DFT results

Calculations on Ni7O24P6 (P-1) with r2SCAN+U+rVV10 yield an enthalpy of formation of -1.84 eV/atom. With r²SCAN, we obtain for GeK2O6Te (R3) an enthalpy of formation of -1.65 eV/atom. With HSE, we obtain for La3N3O2Si (Fmm2) an enthalpy of formation of -2.18 eV/atom. Calculations on BMn2O4 (P2_1/c) with r2SCAN+U yield an enthalpy of formation of -2.31 eV/atom. With r2SCAN+rVV10, we obtain for ScCl3 (C2/m) an enthalpy of formation of -2.51 eV/atom. Experimentally, ScCl3 (R-3) has a formation enthalpy of -220.7 kcal/mol (298 K, solution calorimetry). Calculations on Ba2BrN (R-3m) with r²SCAN yield an enthalpy of formation of -1.45 eV/atom. With r²SCAN, we obtain for intermetallic Mn2Pd5Zn (Pbam) an enthalpy of formation of -0.50 eV/atom. Calculations on Li2Mo3S4 (P1) with r²SCAN yield an enthalpy of formation of -1.08 eV/atom. Calculations on TlScSe2 (thallium scandium selenide) (R-3m) with r2SCAN+rVV10 yield an enthalpy of formation of -1.46 eV/atom. Calculations on intermetallic TmMn6InSn5 (P-6m2) with r²SCAN yield an enthalpy of formation of -0.19 eV/atom. Calculations on ClF8OP (Pna2_1) with r2SCAN+rVV10 yield an enthalpy of formation of -1.85 eV/atom. Calculations on NaMnCrF6 (sodium manganese chromium fluoride) (P321) with r2SCAN+U yield an enthalpy of formation of -3.05 eV/atom.